Simulation summary

compound; case; method; remark; segregation energy from a substitutional site in bulk Au (negative if bound) (most stable site) [eV]
S in fcc Au at the Σ = 11 symmetric tilt boundary, GB plane (113), rotation axis [1-10]; one solute atom per 0.71 nm²; GGA-PBEsol; the same calculation in r2SCAN missed its lab check; -0.35